First-principles data

Formula, Case, Theory, Transition-state cell volume normalised by the number of cation sites [Å³], Axial ratio c/a of the saddle-point configuration, Theoretical bandgap (at the transition state) [eV]
"wz-GaN:Ca,Si with 16.7% Ca and 16.7% Si as percentages of all cation sites", "(0001) layer under equibiaxial strain of -2%, one Ga32Ca8Si8N48 special quasi-random cell, domain-wall-free polarity inversion through the h-BN-like layered structure", r2SCAN+rVV10, 24.97, 1.812, 1.03